Calculated properties

Crystal, Case, Functional, Density of states within about 0.2 eV of the Fermi level [states/eV per atom]
TaMoS4, "sheet, +1.6% biaxial strain in its plane", optB86b-vdW, 0.421